Relaxed structures from a DFT study of Sc on Al's site in Ga3AlP4 (P-43m)

They can include metastable forms and reference structures, such as a clean host or a free molecule. Learned potentials proposed many of the starting structures, and made any amorphous part.

A periodic cell (Al5Ga18P24Sc, charge +3, net moment 1 μB), relaxed in DD-RSH-CAM with forces of up to 0.18 eV/Å left:
48
Lattice="-5.4595 -5.4595 5.4595 -5.4595 5.4595 5.4595 -5.4595 0 -10.9189" pbc="T T T"
P -6.817 -1.338 -9.468
Ga -8.229 -0.03 -8.137
P -6.867 1.358 -6.808
Ga -8.179 -2.774 -5.559
Al -5.505 -0.027 -5.454
Al -10.865 0.052 -5.407
Ga -8.103 2.768 -5.341
P -6.862 -1.419 -4.103
P -9.51 1.402 -4.077
Ga -8.142 0.031 -2.753
Ga -2.865 0.196 -2.78
Ga -13.594 0.104 -2.661
Ga -10.828 2.779 -2.721
Ga -11.161 -2.469 -2.479
P -6.847 -4.081 -1.405
P -9.491 -1.331 -1.367
P -12.149 1.409 -1.38
P -4.022 -1.352 -1.342
P -6.797 1.383 -1.341
P -9.525 4.152 -1.339
P -14.797 -0.885 -0.849
Ga -8.168 -2.724 -0.006
Al -10.856 0.031 0.022
Al -5.462 -0.024 -0.031
Ga -8.19 2.743 0.005
P -14.818 0.702 0.706
P -9.643 -4.033 1.287
P -4.03 1.306 1.316
P -12.135 -1.37 1.405
P -6.832 -1.325 1.359
P -9.525 1.397 1.384
P -6.833 4.183 1.443
Ga -5.678 2.409 2.416
Ga -5.51 -2.677 2.742
Ga -13.609 -0.075 2.686
Ga -8.187 0.033 2.741
Ga -10.896 2.742 2.731
Ga -10.863 -2.714 2.805
P -6.845 -4.019 4.117
P -4.146 -1.363 4.136
P -9.532 -1.312 4.138
P -6.824 1.447 4.21
Sc -6.454 4.484 4.49
Al -10.95 0.019 5.434
Ga -8.196 -2.681 5.468
Ga -8.322 2.684 5.688
P -6.852 -1.299 6.82
P -9.662 1.299 6.923
